Computed values

r2SCAN with HSE06 band edges gives a fluorine vacancy defect (Vac_F) in rhombohedral AlF3 an emission bandwidth at room temperature for hole capture by a center of charge 0 of 1.06 eV. DFT-HSE06 predicts that the (110) surface of La3InTe6 (Cmc21) (ending in Te over LaTe, from the bulk band edges) has an ionization potential (IP) of 5.3 eV. r2SCAN+rVV10 predicts that a (20-1)-oriented surface of Bi3S4 (C2/m) (BiS-terminated, with S beneath) has a work function of 3.9 eV. CCSD(T) embedded in RPA+ gives In migration by the interstitial mechanism in GaN (wurtzite, charge +3) (remark: In r2SCAN a form with the displaced host atom further from the guest, or the host further rearranged, lies up to 0.3 eV below the lowest compact form; this method missed its lab check) a migration energy within the (0 0 1) plane of 1.14 eV. r2SCAN+rVV10 with HSE06 band edges predicts that a zirconium dopant on an actinium site (Zr_Ac) in AcAgCaTe3 (P2_1/m) has an emission bandwidth at room temperature for hole capture by a center of charge 0 of 0.27 eV. DFT-r2SCAN gives a (001)-oriented surface of Ag2GeSiSr (I4mm) (terminated by a half-occupied layer of Ge, with Sr beneath) a work function of 3.7 eV. DFT-HSE06 gives a (001)-oriented surface of Hf7O16Ti (P-1) (terminated by 2 O, with 2 Hf, 2 O, 2 O, 2 Hf and 2 O beneath, from the bulk band edges) a conduction band minimum below the vacuum level of 2.9 eV. DFT-r2SCAN predicts that a (001)-oriented surface of Ge2Ru2Tb (I4/mmm) (Tb-terminated, with Ge beneath) has a work function of 2.4 eV.